{"formula": "Si0.5Ge0.5(100)-(2×1), with one H on each dimer atom", "case": "etch step (*Ge)2(*GeH)SiF + HF(g) + H2O(g) → (*Ge)(*GeH)SiF2 + *GeH + H2O(g) (HF breaking the Si-Ge back bond, with H2O as the proton's relay), at the Si that starts bonded to F at 1.61, Ge at 2.38, Ge at 2.39 and Ge at 2.45 Å, whose 2.39 Å bond breaks, 1.22 nm² cell", "xc": "r2SCAN+rVV10", "remark": "this method missed its lab check on barriers; a higher saddle may lie on the way; one random arrangement of the alloy; the saddle covers only a later part of the step", "activation barrier relative to the adsorbed reactants [eV]": 0.99, "barrier height relative to the separated reactants [eV]": 0.04}
{"formula": "α-cristobalite SiO2(101) surface with 4.9 single silanols/nm²", "case": "etch step (*NH)2(*O)SiF + HF(g) + NH3(g) → (*NH)2SiF2 + *OH + NH3(g) (HF breaking the Si-O back bond, with NH3 as the proton's relay; NH in place of two of the site's O neighbours), 1.63 nm² cell", "xc": "r2SCAN+rVV10", "remark": "this method missed its lab check on barriers; a higher saddle may lie on the way; a proton is already shared or passed in the adsorbed state; the products lie above the transition state; the saddle covers only a later part of the step", "activation barrier relative to the adsorbed reactants [eV]": 1.30}
{"formula": "hydroxylated α-Al2O3(0001) (15.3 bridging OH nm⁻²)", "case": "reaction O-H* + Mg(EtCp)2 → O-Mg(EtCp)* + EtCpH (first ligand exchange), 1.37 nm² cell", "xc": "HSE06-D3(BJ)//r2SCAN+rVV10", "remark": "r2SCAN+rVV10 missed its lab check on barriers", "energy barrier relative to the adsorbed reactants [eV]": 0.98, "ETS relative to the separated reactants [eV]": -0.77, "Ea,rev (from adsorbed products) [eV]": 1.46, "overall kinetic barrier (largest E_later − E_earlier over all pairs of states, counting desorption) [eV]": 0.98}
{"formula": "Ge(110) covered by 1 ML H (one per top Ge atom)", "case": "etch step (*Ge)(*GeH)GeH2 + H(g) → (*GeH)GeH3 + *Ge• (H• breaking the Ge-Ge back bond; once the site has reacted with 1 H2), 1.36 nm² cell", "xc": "r2SCAN+rVV10", "remark": "this method missed its lab check on barriers; no saddle was found; semilocal DFT tends to lower or remove radicals' barriers", "reaction barrier with respect to the path's starting point [eV]": 0.00}